Q: What does rev-vdW-DF2 give for the band of the Si-O stretch of OH bonded to Si (mixed with the bend of OH bonded to Si; motion of the slab's own bonds; the higher in wavenumber of 2 such; 3 modes per cell) at the reacting site after the step O-H* + HfCp2Me2 → O-Hf(C5H5)2Me* + CH4 on α-cristobalite SiO2(101) with 4.9 single silanols per nm² (1.6 nm² cell) (remark: not checked against measurements; the product may have lower forms)?
A: The IR intensity per cell with the field normal to the surface is 9.6 km/mol.